Simulation summary

Task: estimate the r2SCAN+rVV10 result for amorphous Sn56Ge29In15 oxide (remark: a learned potential made the glass).
Answer: density ρ 5.992 g/cm^3, Young's modulus of elasticity 107 GPa, mean cation coordination number 5.50, average distance between bonded atoms 2.019 Å and per-atom formation energy -1.72 eV/atom

Q: What does r2SCAN+rVV10 give for La0.51Si0.4Al0.09O1.7 glass (remark: a learned potential made the glass)?
A: The density ρ is 4.763 g/cm^3, the Young's modulus of elasticity is 82.7 GPa, the mean cation coordination number is 5.77, the average distance between bonded atoms is 2.229 Å and the per-atom formation energy is -3.45 eV/atom.